DFT results

Within one-shot HSE06 on r²SCAN+rVV10 orbitals and geometries, a c-HfO2 (110) slab in vacuum (Fm-3m, 3 cation layers) (uncovered surfaces, symmetry kept fixed) (remark: this method missed its lab check; keeps its phase only while its symmetry is held; the k-mesh can miss a band edge) is found to have a bulk-referenced ionization potential (average of the two surfaces) of 6.30 eV.

Within r²SCAN+rVV10, a free-standing (010) slab of monoclinic (P21/c) ZrO2 with 6 cation layers (each surface carrying 2 added NH3 per 27 Å²) (remark: the same calculation in HSE06 missed its lab check; sensitive to the arrangement of H; the k-mesh can miss a band edge) is found to have a bulk-referenced ionization potential (average of the two surfaces) of 4.83 eV.

Within one-shot HSE06 on r²SCAN+rVV10 orbitals and geometries, a free-standing (210) film of 5 cation layers cut from antipolar orthorhombic (Pbca) Hf0.5Zr0.5O2 (indexed on a 10.0 × 5.2 × 5.1 Å cell, Hf and Zr in alternate planes, bare) (remark: this method missed its lab check; the k-mesh can miss a band edge) is found to have an E_vac − E_VBM(bulk) on the side with the higher vacuum level of 7.24 eV and an E_vac − E_VBM(bulk) on the side with the lower vacuum level of 7.05 eV.